Computed values

[MACE-MPA-0 (machine-learned potential)] PbS (lead sulfide) (space group I4/mmm), P-on-S substitution (PS), under -0.5% of biaxial strain in the (001) plane, 1 in 16: substitution energy = 1.6 eV
[MACE-MPA-0 (machine-learned potential)] ordered Sn0.25Si0.25Ge0.5 (space group R3m), Bi-on-Sn substitution (BiSn), under +3% of biaxial strain in the (0001) plane ({111} on the underlying cubic axes), 1 in 7: substitution energy = 0.5 eV